RPBE run on diffusion of the interstitial F along the (112)[1-10] symmetric tilt grain boundary in C11b WSi2 (remark: not checked against measurements) finished: E_segr vs the same defect in bulk WSi₂ (<0 = bound) = -3.23 eV